Calculations on FeCo2Pd2 (I4/mmm) with TPSS yield a total magnetic moment per atom of 1.40 μB per atom.

Calculations on Mn<sub>3</sub>FeLi<sub>2</sub>O<sub>8</sub> (No. 160) with vdW-DF-cx yield a total magnetic moment per atom of 0.27 μB per atom.